Computed values

Ag$_{8}$Al$_{4}$La [#139] by r2SCAN => La 5d orbital occupancy per atom 2.4, band center ε_5d − E$_{F}$ of occupied La states -2.31 eV, La 4f orbital occupancy per atom 0.1, band center ε_4f − E$_{F}$ of occupied La states -2.44 eV, Ag 4d orbital occupancy per atom 9.8, band center ε_4d − E$_{F}$ of occupied Ag states -5.27 eV